Crystal	Space group	Method	Remark	Result
Nb3W3Ge2Si	P-62m	LDA	doubtful: it includes the strain energy of another functional's geometry	formation energy -0.36 eV per atom
VW	Fd-3m	HSE06	-	density of states within about 0.2 eV of the Fermi level 0.772 states/eV per atom; mean Fermi velocity 5.966 10⁵ m/s
cubic YSc3Ag4	Im-3m	LDA	doubtful: it includes the strain energy of another functional's geometry	formation energy -0.31 eV per atom
tetragonal Ti3HfIn2	P4/mmm	HISS	-	density of states within about 0.2 eV of the Fermi level 0.566 states/eV per atom